DFT results

Task: estimate the PBEsol result for neutral V_In (6-fold site) in monoclinic InGaO3 (Cm, monoclinic) (calculated in a cell of 30 atoms).
Answer: net spin moment of the cell 3 μB and largest spin moment on one atom 0.503 μB

Task: estimate the PBEsol result for neutral V_Hf (site 1 of 2) in monoclinic ordered Hf0.5Zr0.25Ti0.25O2 (Pm, monoclinic) (calculated in a cell of 24 atoms).
Answer: net spin moment of the cell 3.998 μB and largest spin moment on one atom 0.648 μB